DFT results

We ran WC on BaSr3AsSe2I (Pm) (remark: doubtful: it includes the strain energy of another functional's geometry) and found that its energy of mixing from Ba4AsSe2I and Sr4AsSe2I in the P2/m structure is 8.586 meV/atom.